formula  symmetry  method  shear modulus [GPa]  Young's modulus [GPa]
Ti2GaN  P63/mmc  r2SCAN  121  294
Mg2MnWO6  R3, No. 146  r²SCAN+U  69  178
Li11ZrSb5  Cm, No. 8  r2SCAN  23  56
YPd4  P4/m  r2SCAN  50  134
isoferroplatinum (FePt3)  -  r2SCAN  96  255
PbCu2SiS4  P3_221, No. 154  r2SCAN  27  70
Mn2FeTaO6  R3, No. 146  r2SCAN  64  169
Sr3SiO  Pnma  r2SCAN  36  87
defect chalcopyrite MnGa2Se4  -  r²SCAN+rVV10  22  56
LuGe2  Cmcm, No. 63  r2SCAN  53  130
AuPb4  Ccce  r2SCAN  8  22
NiAu3  P4/mmm, No. 123  r²SCAN+rVV10  37  104
ScNi  Pm-3m, No. 221  PBEsol  50  132
Ti3Pd4Zn4  Immm, No. 71  r2SCAN  46  126
CaLaCr2O6  Pmn21  r²SCAN+U  92  239
α-Ta2C  P-3m1  r²SCAN+D4  150  382
CrNi6Sn  P4/mmm, No. 123  r2SCAN  87  226
Cs3Bi7Se12  Cm  r2SCAN  16  40
BaTa2O6  Pbam, No. 55  r2SCAN  70  180
Tb2Ti2O7  Fd-3m  r2SCAN  112  284
Zr6RhBi2  P-62m, No. 189  r2SCAN  61  156
Zr4RuPd  P4/mmm, No. 123  r2SCAN  57  150
tau-boride Hf2Ni21B6  -  r2SCAN  95  252
Y3CuSnSe7  P6_3, No. 173  r²SCAN+rVV10  26  67